Computed values

Within PBEsol on rescaled r2SCAN geometries, the P-S pair (P on Cu's site and S on Cu's site) in Cu in Fm-3m (108-site supercell) (remark: the same calculation in r2SCAN missed its lab check on indium's pairs in Cu and Ag; the two sharing one site, which wasn't tried, may be lower) is found to have a maximum binding energy among the configurations examined (attraction positive) of 0.092 eV.

Within a collision-limit estimate on ωB97M-V//PBE0-D3(BJ) with Lindemann falloff, the gas-phase reaction Si(CH3)3(N(CH3)2) → Si(CH3)3(NCH3) + CH3 (remark: not checked against measurements) is found to have a decadic logarithm of the maximum rate coefficient in s⁻¹ at 300 °C in 100 Pa of N2 of -12.3.

Within ωB97M-V//ωB97X-D3(BJ), the gas-phase dissociative electron attachment e⁻ + Mg(OH)(OEt) → Mg(OH) + OEt⁻ (remark: not checked against measurements) is found to have a thermodynamic energy threshold E_thr at 0 K of 2.49 eV.

gaseous (CF3)2C=CH2 (name: hexafluoroisobutene) was studied in PBE0-D3(BJ)//ωB97X-D3(BJ), where its ionisation energy (vertical) equals 11.75 eV and its adiabatic ionization energy (AIE) equals 11.21 eV.

Within PBE0-D3(BJ)/SMD//B3LYP-D4, the aqueous cleavage of the Si-O bond of Si(OH)3-OB(OH)3⁻ (a cluster model of borosilicate glass) by HF with H3O⁺ (3 further explicit waters, etchant at 1 mol/L, its parts already together, associative path) (remark: this method missed its lab check) is found to have a Gibbs free energy of the reactant complex relative to the separated reactants at 25 °C of -40.1 kJ mol⁻¹, a free energy of the Si–F bond-forming transition state TS1 relative to the isolated reactants at 25 °C of 13.8 kJ mol⁻¹, a free energy of intermediate 1 (adduct) at 25 °C with respect to the separated reactants of 1.1 kJ mol⁻¹, a G(INT2, adduct) − G(separated reactants) at 25 °C of -6.9 kJ mol⁻¹, a TS3 free energy referenced to the free reactants (H transfer, 25 °C) of 0.2 kJ mol⁻¹ and a Gibbs energy of the third reaction intermediate (adduct) minus the summed Gibbs energies of the individual reactants at 25 °C of -4.1 kJ mol⁻¹.

A Ga atom (bonded to 4 O; 3.12 Å from the defect) at interstitial H (charge -1; as a hydroxyl; nearest metals Zn at 2.6 Å, In at 2.6 Å, In at 2.7 Å, Ga at 2.8 Å and Ga at 3.1 Å) in non-crystalline In–Ga–Zn oxide with [In]:[Ga]:[Zn] = 4:2:3 was studied in r2SCAN (remark: such values missed their lab check; a learned potential made the glass; it may ionize in a larger cell; metals trap two of the electrons, and in HSE06 such forms are almost never as stable as charge +1; the sign means little, as η is near 1), where its ⁷¹Ga quadrupole coupling C_Q (eQV_zz/h) equals -8.3 MHz and its asymmetry parameter η of the electric field gradient tensor equals 0.92.

Within scalar-relativistic LDA, an isolated system of one neutral technetium atom and one neutral silver atom (lowest electronic state found, relative to the separate atoms) (remark: not checked against measurements) is found to have an interatomic potential at 0.35 Å of 8071.3 eV, an interatomic potential at 0.4 Å of 5535.1 eV, an interatomic potential at 0.45 Å of 3932.5 eV, an interatomic potential at 0.5 Å of 2893.2 eV, an interatomic potential at 0.6 Å of 1653.5 eV and an interatomic potential at 0.7 Å of 963.5 eV.

Bis(ethylcyclopentadienyl)ruthenium adsorbed on a full inhibitor layer of pyrrole (bound by pyrrole → C4H4N* + ½ H2; 3.9 per nm²) on pristine TiN(100) (1.78 nm² cell, gas at 10 Pa) was studied in transition-state theory on rev-vdW-DF2//r2SCAN+rVV10 (remark: not checked against measurements; the inhibitors move aside, over an unknown barrier; with estimated vibrations), where its lg θ_eq for molecular adsorption at 250 °C, with no reactions considered equals -11.2.

Within LAK on r2SCAN geometries, an O atom (bonded to 2 Ga and 1 Zn; to 1 In, 2 Ga and 1 Zn without the defect; 3.57 Å from the defect) at an O vacancy (charge 0; the missing O was bonded to 3 In and 1 Zn; nearest metals In at 1.4 Å, In at 2.0 Å, In at 2.7 Å, Zn at 2.7 Å and Ga at 3.1 Å) in amorphous InGaZnO4 (cooled at 3 K/ps) (remark: such values missed their lab check; a learned potential made the glass; it may ionize in a larger cell) is found to have a ¹⁷O C_Q of 4.00 MHz.

Within r2SCAN+rVV10, Ca:Hf0.5Zr0.5O2 in the antipolar Pbca phase, 3.12 cation% Ca, with compensating V_O on 1.56% of O sites (clamped to the polar phase's (111) plane at +3% biaxial strain, in its own lowest orientation, one quasi-random Zr16Hf15CaO63 cell) (remark: not checked against measurements) is found to have a total energy relative to the ferroelectric orthorhombic (Pca2_1) film of 3.2 meV per formula unit.

Within r2SCAN, an In atom (bonded to 6 O; 2.60 Å from the defect) at interstitial H (charge -1; as a hydroxyl; nearest metals Ga at 2.4 Å, In at 2.6 Å, Ga at 2.6 Å, In at 3.0 Å and Zn at 3.1 Å) in non-crystalline In–Ga–Zn oxide with [In]:[Ga]:[Zn] = 2:3:1 (remark: such values missed their lab check, which had only other elements; a learned potential made the glass; metals trap two of the electrons, and in HSE06 such forms are almost never as stable as charge +1; the sign means little, as η is near 1) is found to have a ¹¹⁵In quadrupolar coupling constant C_Q of -109 MHz and an asymmetry parameter η of the electric field gradient tensor of 0.97.

V_O–N complex near the a-HfO2/a-InGaZn4O7 interface (0.6 Å into the amorphous InGaZn4O7 from interface 1) was studied in HISS (remark: one site in one model; the same calculation in HSE06 missed its lab check), where its (+1/-1) charge transition level above the a-InGaZn4O7 VBM equals 2.20 eV.

the reactant adduct in the vapor-phase ligand-exchange step ZrF4 + Zn(C2H5)2 → Zr(C2H5)F3 + Zn(C2H5)F (singlet) was studied in ωB97X-D3(BJ), where its S − S(separated reactants) at 298 K and 1 bar equals -158.3 J/(mol K) and its overall charge on the first reactant's atoms by Hirshfeld (stockholder) partitioning equals -0.19 e.

TiCl4 adsorbed on a-TiO2 with a surface OH coverage of 4.1 per nm² (1.46 nm² cell) was studied in ωB97M-V//r2SCAN+rVV10 (remark: not checked against measurements; one patch of a glass that a learned potential made; the adsorbed molecule has a nearly broken bond), where its molecular ΔE_ads (negative for binding) equals -1.59 eV.

Within PBE0-D3(BJ)//ωB97X-D3(BJ), gaseous IrMeF3 (name: trifluoro(methyl)iridium) (remark: a ground state's spin is unsure) is found to have an electronic energy difference E(doublet) − E(quartet) of 0.10 eV.

A top Al atom (originally bonded to 2 O and 2 F) carrying 1 hfac (the surface has 1 F fewer) on amorphous Al2O3 with 7.2 F per nm² (1.11 nm² cell) was studied in r2SCAN+rVV10 (remark: one patch of a glass that a learned potential made; the surface is metastable, as it has a lower form), where its net Bader charge on the Al atom equals 2.61 e, its overall QTAIM (Bader) charge of the ligands equals -0.88 e, its Δz of the Al atom (positive outward) equals 0.41 angstrom, its d_min(Al–surface) equals 1.78 angstrom and its residual coordination number of the Al atom to the surface equals 3.

A Ru atom (bonded to 1 O at 2.27 Å and 9 Ru at 2.58 to 2.77 Å; in the electrode's outer plane) in a stack of amorphous SiO2 sandwiched between Ru(0001) electrodes with 1.1 additional O atoms/nm² was studied in PBEsol ΔSCF on r2SCAN geometries (remark: atoms' shifts narrowly missed their lab check; one small model of the interface), where its offset of the solid's Fermi-referenced Ru 3d binding energy from the vacuum-referenced Ru 3d ionization energy of gaseous RuO4 equals -14.86 eV, its Ru 3d binding energy shift relative to the average peak position in the electrode interior equals -0.27 eV, its initial-state contribution to the Ru 3d core-level shift relative to the mean line inside the electrode equals -0.16 eV and its final-state component of the Ru 3d CLS (vs. mean line in the electrode interior) equals -0.11 eV.

Within LAK on r2SCAN geometries, an O atom (bonded to 3 In; 3.48 Å from the defect) at an O vacancy holding one H (charge -1; as H on metal; the missing O was bonded to 4 In; nearest metals In at 2.2 Å, In at 2.4 Å, In at 2.5 Å, In at 2.6 Å and In at 2.6 Å) in non-crystalline In–Ga–Zn oxide with [In]:[Ga]:[Zn] = 10:1:1 (remark: such values missed their lab check; a learned potential made the glass; it may ionize in a larger cell; metals trap two of the electrons, and in HSE06 such forms are almost never as stable as charge +1) is found to have a ¹⁷O C_Q of 5.72 MHz.

The reaction O-H* + MoOCl4 → O-MoOCl3* + HCl at a full inhibitor layer of butylphosphonic acid (bound by BuPO3H2 + OH* → PC4H10O3* + H2O; 3.4 per nm²) on a-SiO2 with a surface OH coverage of 4.1 per nm² (1.45 nm² cell) was studied in rev-vdW-DF2//r2SCAN+rVV10 (remark: not checked against measurements; one patch of a glass that a learned potential made; the slab has a lower form), where its ΔE_rxn (separated reactants → separated products) equals 1.14 eV.

Within RPBE//rev-vdW-DF2, the reaction AlBr* + H* → Al* + HBr* on Mo(321) (remark: this method puts whole depositions too far uphill) is found to have an energy of reaction with all species adsorbed separately of 2.32 eV.

thermal ALD of Mo3Si on Si-terminated Mo3Si(110) from MoO2Cl2, then Si2Cl6, then H2 (doses: 10 Pa for 2 s then 100 Pa for 10 s then 100 Pa for 10 s, with 5 s purges) was studied in a mean-field microkinetic model on optB88-vdW//rev-vdW-DF2 (worse than guessing on published processes) (remark: this model missed its lab check; some by-products' volatility is assumed; saturation is unsure, as dense layers rebuild the surface; self-limited growth, off the film's composition, with solid SiO2 favoured; the amount may depend on the film's assumed reach), where its net growth per cycle (GPC) of Mo at 400 °C equals 0.73 atoms/nm² and its net growth per cycle (GPC) of Si at 400 °C equals 0.44 atoms/nm².

the gas-phase dissociative ionization e⁻ + CoCl2(tmeda) → CoCl2⁺ + tmeda + 2 e⁻ (tmeda: tetramethylethylenediamine) was studied in ωB97M-V//ωB97X-D3(BJ) (remark: not checked against measurements), where its thermodynamic energy threshold E_thr at 0 K equals 13.09 eV.

Tricarbonyl(trimethylenemethane)ruthenium adsorbed on a-HfO2 with a surface OH coverage of 6.7 per nm² (1.19 nm² cell) was studied in ωB97M-V//r2SCAN+rVV10 (remark: not checked against measurements; one patch of a glass that a learned potential made), where its molecular ΔE_ads (negative for binding) equals -0.93 eV.

A Zn atom (bonded to 4 O; 3.27 Å from the defect) at an O vacancy holding one H (charge -1; as H on metal; the missing O was bonded to 4 In; nearest metals In at 1.7 Å, In at 2.2 Å, In at 2.3 Å, In at 2.6 Å and In at 3.7 Å) in amorphous In-Ga-Zn oxide (In:Ga:Zn = 5:1:6) was studied in r2SCAN (remark: such values missed their lab check; a learned potential made the glass; it may ionize in a larger cell; metals trap two of the electrons, and in HSE06 such forms are almost never as stable as charge +1), where its C_Q(⁶⁷Zn) equals -18.6 MHz and its asymmetry parameter η of the electric field gradient tensor equals 0.21.